DFT results

formula & space group & functional & shortest C–N distance [angstrom] & first-neighbor distance r(C–C) [angstrom] & shortest N–S distance [angstrom] & shortest C–Cl distance [angstrom] & shortest C–S distance [angstrom] \\
\hline
C$_5$Cl$_3$N$_2$S$_3$ & P2$_1$/c, monoclinic & r²SCAN+rVV10 & 1.30 & 1.40 & 1.64 & 1.71 & 1.74 \\